Compound  Symmetry  Case  Theory  Remark  Result
alpha-quartz silica  No. 154  complex formed by a hafnium-for-silicon substitution and interstitial fluorine, net spin 0 μB at charge +1 and 1 μB at charge 0, in a metastable form at charge +1  DFT (r2SCAN)  the same atoms are lower as another defect; one vibration describes it poorly; one charge would lose its carrier to a band; from an extrapolated curve; such values missed their lab check  Huang–Rhys factor in charge state +1, starting from the geometry of charge state 0 24
gallium arsenide  -  complex formed by a sulfur-for-arsenic substitution and an arsenic vacancy defect, net spin 0 μB at charge 0 and 1 μB at charge -1  hybrid DFT (HSE06)  the same atoms are lower as another defect; it has rearranged away from the named sites; one vibration describes it poorly; such values missed their lab check  Huang–Rhys factor in charge state 0, starting from the geometry of charge state -1 54; ħω_eff, charge state q = 0, along the 0/-1 configuration coordinate 10 meV; Huang–Rhys factor in charge state -1, starting from the geometry of charge state 0 82; ħω_eff, charge state q = -1, along the 0/-1 configuration coordinate 9 meV; emission FWHM at 0 K for hole capture in charge state -1 0.08 eV
zinc oxide  -  iridium-for-zinc substitution, net spin 2 μB at charge +1 and 3 μB at charge 0  HISS  a lower electronic state was found; one vibration describes it poorly; such values missed their lab check  Huang–Rhys factor in charge state +1, starting from the geometry of charge state 0 41; ħω_eff, charge state q = +1, along the +1/0 configuration coordinate 39 meV; ħω_eff, charge state q = 0, along the +1/0 configuration coordinate 36 meV; emission FWHM at 0 K for hole capture in charge state 0 0.33 eV
4H-silicon carbide  -  complex formed by a fluorine-for-carbon substitution and a carbon vacancy defect, on the quasi-cubic site of C and the quasi-cubic site of C, net spin 1 μB at charge 0 and 0 μB at charge -1  DD-r²SCAN  one vibration describes it poorly; such values missed their lab check  Huang–Rhys factor in charge state 0, starting from the geometry of charge state -1 20; ħω_eff, charge state q = 0, along the 0/-1 configuration coordinate 32 meV; Huang–Rhys factor in charge state -1, starting from the geometry of charge state 0 19; ħω_eff, charge state q = -1, along the 0/-1 configuration coordinate 29 meV
InGaZnO4  P2/m  Ga on Zn's site next to interstitial O, with its cations ordered, net spin 0 μB at charge +1 and 1 μB at charge 0, in a metastable form at charge +1  DD-r²SCAN  a lower electronic state was found; one charge is never the lowest (negative U); the pair isn't bound at some charges; one vibration describes it poorly; such values missed their lab check  Huang–Rhys factor in charge state +1, starting from the geometry of charge state 0 82; ħω_eff, charge state q = +1, along the +1/0 configuration coordinate 34 meV; ħω_eff, charge state q = 0, along the +1/0 configuration coordinate 33 meV
wurtzite AlN  P63mc  O on N's site next to interstitial H, net spin 0 μB at charge +2 and 1 μB at charge +1, in a metastable form at charge +2  HISS  one charge is never the lowest (negative U); the pair isn't bound at some charges; one vibration describes it poorly; from an extrapolated curve; such values missed their lab check  Huang–Rhys factor in charge state +1, starting from the geometry of charge state +2 39
β-Si3N4  P63/m  O on N's site next to interstitial O, on the N site with 3 Si neighbours at a mean 1.74 Å, net spin 1 μB at charge -2 and 0 μB at charge -3  DD-r²SCAN  one charge is never the lowest (negative U); one vibration describes it poorly; such values missed their lab check  Huang–Rhys factor in charge state -2, starting from the geometry of charge state -3 36; ħω_eff, charge state q = -2, along the -2/-3 configuration coordinate 51 meV; Huang–Rhys factor in charge state -3, starting from the geometry of charge state -2 40; ħω_eff, charge state q = -3, along the -2/-3 configuration coordinate 44 meV; emission FWHM at 0 K for hole capture in charge state -3 0.51 eV
hexagonal lanthanum oxide  -  nickel-for-lanthanum substitution, net spin 2 μB at charge -1 and 1 μB at charge -2, in a metastable form at charge -2  DD-r²SCAN  it has rearranged away from the named sites; one vibration describes it poorly; such values missed their lab check  Huang–Rhys factor in charge state -1, starting from the geometry of charge state -2 44; ħω_eff, charge state q = -1, along the -1/-2 configuration coordinate 31 meV; Huang–Rhys factor in charge state -2, starting from the geometry of charge state -1 79; ħω_eff, charge state q = -2, along the -1/-2 configuration coordinate 18 meV
alpha-quartz germanium dioxide  -  magnesium-for-germanium substitution, net spin 0 μB at charge 0 and 1 μB at charge -1, in a metastable form at charge 0  DD-r²SCAN  it has rearranged away from the named sites; a lower electronic state was found; one vibration describes it poorly; such values missed their lab check  Huang–Rhys factor in charge state 0, starting from the geometry of charge state -1 65; ħω_eff, charge state q = 0, along the 0/-1 configuration coordinate 45 meV; ħω_eff, charge state q = -1, along the 0/-1 configuration coordinate 17 meV
diamond cubic Si  Fd-3m  As on Si's site next to interstitial Cl, net spin 1 μB at charge +1 and 0 μB at charge 0, in a metastable form at charge 0  DFT (r2SCAN)  one charge is never the lowest (negative U); one vibration describes it poorly; such values missed their lab check  Huang–Rhys factor in charge state +1, starting from the geometry of charge state 0 16; ħω_eff, charge state q = +1, along the +1/0 configuration coordinate 17 meV; Huang–Rhys factor in charge state 0, starting from the geometry of charge state +1 8.6; ħω_eff, charge state q = 0, along the +1/0 configuration coordinate 16 meV; full width at half maximum of the emission band at 0 K for electron capture at charge +1 0.02 eV; emission FWHM at 0 K for hole capture in charge state 0 0.05 eV
sinoite (disilicon dinitride oxide)  -  oxygen antisite on the nitrogen site, net spin 0 μB at charge +1 and 1 μB at charge 0  HISS  one charge is never the lowest (negative U); one vibration describes it poorly; from an extrapolated curve; such values missed their lab check  Huang–Rhys factor in charge state 0, starting from the geometry of charge state +1 68
cubic cuprous oxide  No. 224  chlorine-for-oxygen substitution, net spin 0 μB at charge +1 and 1 μB at charge 0  hybrid DFT (HSE06)  it has rearranged away from the named sites; one charge is never the lowest (negative U); one vibration describes it poorly; from an extrapolated curve; such values missed their lab check  Huang–Rhys factor in charge state 0, starting from the geometry of charge state +1 53
hexagonal boron nitride  -  nitrogen antisite on the boron site, net spin 0 μB at charge 0 and 1 μB at charge -1  DD-r²SCAN  a lower electronic state was found; the same atoms are lower as another defect; one vibration describes it poorly; such values missed their lab check  Huang–Rhys factor in charge state 0, starting from the geometry of charge state -1 36; ħω_eff, charge state q = 0, along the 0/-1 configuration coordinate 69 meV; ħω_eff, charge state q = -1, along the 0/-1 configuration coordinate 36 meV; emission FWHM at 0 K for hole capture in charge state -1 0.60 eV